| Crystal | Space group | Functional | Calculated smallest valence-to-conduction band separation at the same k-point [eV] |
|---|---|---|---|
| O2 Pd1 | Pnma | hybrid DFT (HSE06) | 2.17 |
| Ge1 P1 S1 | Pnna | hybrid DFT (HSE06) | 2.75 |